Computed values

HSE06 run on orthorhombic Hf0.5Zr0.5O2(100) film on an amorphous SiO2 substrate, O atom (bonded to 2 Hf at 2.08 to 2.22 Å and 1 Zr at 2.11 Å; 4.0 Å from the defect's centre; 4.6 Å into the orthorhombic Hf0.5Zr0.5O2 from the interface) at interstitial H (charge -1; 4.2 Å into the orthorhombic Hf0.5Zr0.5O2 from the interface) in a stack (remark: one small model of the interface; the alloy is an ordered stand-in) finished: intrinsic-atomic-orbital (IAO) charge of O (ground state) = -0.81 e
r2SCAN run on gallium on the silicon site near the interface of Si3N4 on polar-face Al0.25Ga0.75N, 2.8 Å into the amorphous Si3N4 from interface 2, the N face, (000-1), of Al0.25Ga0.75N against Si3N4, at a site bonded to 4 N, Fermi level at the VBM of Al0.25Ga0.75N, against α-Ga and Si (remark: one site in one model; not converged with the cell's size; not checked against measurements) finished: formation energy (charge +1) = -0.60 eV, formation energy (charge 0) = 0.74 eV, formation energy (charge -1) = 1.82 eV, formation energy (charge -3) = 9.79 eV